Calculated properties

With ωB97M-V/SMD//B3LYP-D4 with 12 explicit outer waters and a learned potential's vibrations, we obtain for the aqueous conversion of [Pb(C2H4NO2)2] (pyramidal, with the ion at the apex, singlet, ligand bound by 2 amine N and 2 carboxyl O) to [Pb(C2H4NO2)2(H2O)] (square pyramidal, singlet, ligand bound by 2 amine N and 2 carboxyl O) (balanced by liquid water; ligand, in any protonation state: glycinate) (remark: not checked against measurements; unsure by about 10 kJ/mol) a standard-state Gibbs free energy change (25 °C) of 2.0 kJ/mol.
Calculations on Hf on Al's site next to Zr on Al's site in wurtzite AlN (P63mc) (charge 0, spin 1, about Cs symmetry, nucleus: N with 2 Al at 1.82 Å, 1 Hf at 2.10 Å and 1 Zr at 2.11 Å, 2.11 Å from the atom with the most spin) with HSE (remark: the ground state is unsure) yield a ¹⁴N HFC principal value A_ii (lowest in magnitude) of -0.60 MHz, a nitrogen-14 hyperfine interaction tensor eigenvalue with the middle absolute value of -1.15 MHz, a principal ¹⁴N hyperfine coupling constant of largest magnitude of -4.28 MHz and a core polarisation term of the ¹⁴N isotropic HFCC of -0.75 MHz.
With r2SCAN ΔSCF, we obtain for an O atom (of a hydroxyl; neighbours Ga at 1.94 Å (which has 5 O), In at 2.31 Å (4 O), In at 2.52 Å (6 O); H at 0.992 Å; 0.99 Å from the defect) at interstitial H (charge -1; as a hydroxyl; nearest metals Ga at 2.5 Å, In at 2.7 Å, In at 2.9 Å, In at 2.9 Å and In at 2.9 Å) in non-crystalline In–Ga–Zn oxide with [In]:[Ga]:[Zn] = 10:1:1 (remark: a learned potential made the glass; metals trap two of the electrons, and in HSE06 such forms are almost never as stable as charge +1; without the cell's charged background, about 0.2 eV higher per unit of positive charge) an oxygen 1s core-level binding energy minus its mean value in the film without defects of 0.66 eV.
With r²SCAN, we obtain for an In atom (bonded to 5 O; 3.31 Å from the defect) at an O vacancy holding two H (charge +2; as one H on metal and a hydroxyl; the missing O was bonded to 2 In and 1 Zn; nearest metals Zn at 1.8 Å, In at 2.2 Å, In at 2.5 Å, In at 3.4 Å and In at 3.4 Å) in In-Zn-O in the amorphous phase (In:Zn at. ratio 5:1) (remark: such values missed their lab check, which had only other elements; a learned potential made the glass; the sign means little, as η is near 1) a ¹¹⁵In NMR quadrupolar coupling parameter C_Q of -182 MHz and an electric-field-gradient (EFG) asymmetry η of 0.97.